{"compound": "Sc4ZrO", "space_group": "C2/c, #15", "system": "+1.5% axial strain in the [100] direction", "method": "r2SCAN meta-GGA", "density of states within about 0.4 eV of the Fermi level [states/eV per atom]": 1.069, "energy relative to the unstrained cell [meV/atom]": 1.688, "uniaxial stress, positive in tension [GPa]": 1.819}
{"compound": "ScTiHf2Pd12", "space_group": "I4/mmm, #139", "system": "uniaxial ε_[100] = -1.5%, ε⊥ = 0", "method": "HSE06 hybrid DFT", "density of states within about 0.4 eV of the Fermi level [states/eV per atom]": 0.086}